Simulation summary

Q: What does r2SCAN meta-GGA give for Ta at the [0001] Σ13 (31-40) symmetric tilt grain boundary in hcp Ru (Ru substitutional site, 2.5 Å off the boundary plane, 1 solute/0.83 nm²) (remark: this method missed its lab check)?
A: The segregation energy from substitutional solution in bulk ruthenium (negative when the solute is bound) is -0.49 eV.